Q: What does RPBE on r2SCAN+rVV10 geometries give for a shorted capacitor of polar (Pca21) Hf0.5Zr0.5O2 (111) between Ru(0001) electrodes (6 cation planes thick, ordered alloy, hcp Ru strained to fit the film, abrupt single-domain model, polarization counted from cubic fluorite, polarized from bottom to top, with one added H atom in the bottom electrode, one per 45 Å², neutral cell) (remark: not checked against measurements)?
A: The formation energy of the added H (relative to H2 at 0 K, uncorrected) is 0.47 eV.